Relaxed structures from a DFT study of N2 adsorbed on bare rutile TiO2(110)

They can include metastable forms and reference structures, such as a clean host or a free molecule. Learned potentials proposed many of the starting structures, and made any amorphous part.

A slab (H12N2O78Ti36), relaxed in r2SCAN+rVV10 with the first 54 atoms held:
128
Lattice="10.9719 0 0 3.3121 10.4601 0 0 0 27" pbc="T T F"
H 0.693 0.504 5
H 3.074 2.247 5
H 5.455 3.991 5
H 7.835 5.734 5
H 10.216 7.477 5
H 12.597 9.221 5
H 6.201 1.511 5.433
O 2.484 1.582 5.391
O 4.865 3.325 5.391
H 8.581 3.255 5.433
H 10.962 4.998 5.433
O 7.245 5.068 5.391
H 2.371 6.741 5.433
O 9.626 6.812 5.391
H 4.751 8.485 5.433
O 12.007 8.555 5.391
H 7.132 10.228 5.433
O 3.415 10.299 5.391
O 6.676 0.872 6.001
O 9.057 2.615 6.001
O 11.438 4.358 6.001
O 2.846 6.102 6.001
O 5.227 7.845 6.001
O 7.608 9.588 6.001
Ti 0 0 7.27
Ti 5.486 0 7.27
O 9.032 0.152 7.27
O 4.321 1.591 7.27
Ti 2.381 1.743 7.27
Ti 7.867 1.743 7.27
O 11.413 1.895 7.27
O 6.701 3.335 7.27
Ti 4.761 3.487 7.27
Ti 10.247 3.487 7.27
O 2.821 3.639 7.27
O 9.082 5.078 7.27
Ti 1.656 5.23 7.27
Ti 7.142 5.23 7.27
O 5.202 5.382 7.27
O 11.463 6.821 7.27
Ti 4.037 6.973 7.27
Ti 9.523 6.973 7.27
O 7.583 7.125 7.27
O 2.871 8.565 7.27
Ti 6.417 8.717 7.27
Ti 11.903 8.717 7.27
O 9.963 8.869 7.27
O 5.252 10.308 7.27
O 6.676 0.872 8.538
O 9.057 2.615 8.538
O 11.438 4.358 8.538
O 2.846 6.102 8.538
O 5.227 7.845 8.538
O 7.608 9.588 8.538
O 2.401 1.731 9.308
O 4.78 3.473 9.305
O 7.169 5.222 9.308
O 9.543 6.961 9.313
O 11.918 8.7 9.308
O 3.334 10.449 9.305
O 8.644 0.692 10.549
Ti 1.229 0.835 10.468
Ti 3.611 2.579 10.468
Ti 5.995 4.325 10.456
O 4.814 5.923 10.549
Ti 8.379 6.071 10.485
Ti 10.745 7.803 10.485
Ti 13.128 9.549 10.456
O 4.74 1.03 10.562
O 11.025 2.435 10.551
O 7.121 2.773 10.56
O 2.434 4.179 10.551
O 9.502 4.516 10.568
O 11.882 6.259 10.568
O 7.194 7.667 10.557
O 3.29 8.003 10.561
O 9.575 9.41 10.557
O 5.67 9.747 10.562
Ti 6.707 0.84 10.685
Ti 9.088 2.582 10.685
Ti 11.47 4.325 10.686
Ti 2.878 6.07 10.685
Ti 5.257 7.813 10.685
Ti 7.638 9.557 10.687
O 2.396 1.736 11.847
O 4.776 3.48 11.844
O 7.15 5.219 11.838
O 11.924 8.715 11.838
O 3.327 10.453 11.844
O 9.538 6.966 11.864
O 6.696 0.859 12.529
O 9.079 2.592 12.529
O 11.464 4.333 12.529
O 2.872 6.081 12.529
O 5.243 7.83 12.529
O 7.623 9.578 12.529
Ti 2.398 1.732 13.641
Ti 4.779 3.475 13.637
Ti 7.156 5.216 13.63
Ti 11.924 8.708 13.63
Ti 3.33 10.448 13.637
Ti 9.541 6.961 13.688
O 9.061 5.092 13.934
O 11.467 6.854 13.934
O 7.616 7.066 13.944
O 10.021 8.827 13.944
O 9.084 0.102 13.966
O 4.308 1.617 13.963
Ti 7.885 1.731 14.015
O 11.463 1.843 13.972
O 6.686 3.359 13.958
Ti 10.267 3.471 14.011
O 2.868 3.584 13.972
Ti 1.678 5.215 14.011
O 5.246 5.325 13.966
Ti 4.055 6.961 14.015
O 2.865 8.595 13.958
Ti 6.433 8.706 14.011
O 5.243 10.336 13.963
Ti 8.815 10.451 14.011
O 6.694 0.857 15.078
O 9.073 2.608 15.078
O 11.441 4.366 15.077
O 2.86 6.093 15.078
O 5.247 7.831 15.078
O 7.638 9.559 15.077
N 9.553 6.944 16.148
N 9.562 6.93 17.24

A slab (H12N2O78Ti36), relaxed in r2SCAN+rVV10 with the first 54 atoms held:
128
Lattice="10.9719 0 0 3.3121 10.4601 0 0 0 27" pbc="T T F"
H 0.693 0.504 5
H 3.074 2.247 5
H 5.455 3.991 5
H 7.835 5.734 5
H 10.216 7.477 5
H 12.597 9.221 5
H 6.201 1.511 5.433
O 2.484 1.582 5.391
O 4.865 3.325 5.391
H 8.581 3.255 5.433
H 10.962 4.998 5.433
O 7.245 5.068 5.391
H 2.371 6.741 5.433
O 9.626 6.812 5.391
H 4.751 8.485 5.433
O 12.007 8.555 5.391
H 7.132 10.228 5.433
O 3.415 10.299 5.391
O 6.676 0.872 6.001
O 9.057 2.615 6.001
O 11.438 4.358 6.001
O 2.846 6.102 6.001
O 5.227 7.845 6.001
O 7.608 9.588 6.001
Ti 0 0 7.27
Ti 5.486 0 7.27
O 9.032 0.152 7.27
O 4.321 1.591 7.27
Ti 2.381 1.743 7.27
Ti 7.867 1.743 7.27
O 11.413 1.895 7.27
O 6.701 3.335 7.27
Ti 4.761 3.487 7.27
Ti 10.247 3.487 7.27
O 2.821 3.639 7.27
O 9.082 5.078 7.27
Ti 1.656 5.23 7.27
Ti 7.142 5.23 7.27
O 5.202 5.382 7.27
O 11.463 6.821 7.27
Ti 4.037 6.973 7.27
Ti 9.523 6.973 7.27
O 7.583 7.125 7.27
O 2.871 8.565 7.27
Ti 6.417 8.717 7.27
Ti 11.903 8.717 7.27
O 9.963 8.869 7.27
O 5.252 10.308 7.27
O 6.676 0.872 8.538
O 9.057 2.615 8.538
O 11.438 4.358 8.538
O 2.846 6.102 8.538
O 5.227 7.845 8.538
O 7.608 9.588 8.538
O 2.401 1.731 9.313
O 4.776 3.47 9.308
O 7.164 5.219 9.305
O 9.543 6.961 9.308
O 11.922 8.703 9.305
O 3.339 10.452 9.308
O 8.644 0.693 10.549
Ti 1.238 0.84 10.484
Ti 3.603 2.572 10.486
Ti 5.987 4.318 10.456
O 4.813 5.922 10.549
Ti 8.371 6.064 10.469
Ti 10.753 7.808 10.468
Ti 13.138 9.555 10.456
O 4.74 1.029 10.568
O 11.024 2.437 10.557
O 7.12 2.773 10.56
O 2.432 4.18 10.557
O 9.5 4.516 10.562
O 11.882 6.261 10.562
O 7.194 7.665 10.551
O 3.291 8.003 10.56
O 9.576 9.409 10.551
O 5.672 9.746 10.568
Ti 6.708 0.839 10.685
Ti 9.088 2.582 10.685
Ti 11.468 4.327 10.687
Ti 2.878 6.07 10.685
Ti 5.258 7.812 10.685
Ti 7.64 9.554 10.686
O 4.782 3.485 11.838
O 7.157 5.223 11.843
O 9.537 6.966 11.846
O 11.918 8.71 11.844
O 3.32 10.449 11.838
O 2.396 1.735 11.864
O 6.702 0.851 12.529
O 9.073 2.6 12.529
O 11.452 4.348 12.529
O 2.866 6.089 12.529
O 5.248 7.822 12.529
O 7.634 9.563 12.529
Ti 4.782 3.478 13.63
Ti 7.159 5.218 13.637
Ti 9.54 6.962 13.641
Ti 11.921 8.705 13.637
Ti 3.326 10.446 13.629
Ti 2.398 1.731 13.688
O 4.324 1.624 13.935
O 11.445 1.836 13.943
O 2.879 3.597 13.944
O 5.23 10.322 13.934
O 9.076 0.096 13.966
Ti 7.884 1.731 14.015
O 6.694 3.365 13.957
Ti 10.262 3.476 14.011
O 9.072 5.107 13.963
Ti 1.673 5.221 14.011
O 5.254 5.332 13.966
O 11.45 6.847 13.963
Ti 4.055 6.961 14.015
O 7.632 7.073 13.972
O 2.856 8.589 13.958
Ti 6.436 8.7 14.011
O 10.009 8.814 13.972
Ti 8.819 10.446 14.011
O 6.69 0.863 15.078
O 9.077 2.602 15.078
O 11.468 4.329 15.077
O 2.864 6.087 15.078
O 5.242 7.838 15.078
O 7.61 9.596 15.076
N 2.398 1.715 16.149
N 2.395 1.702 17.24
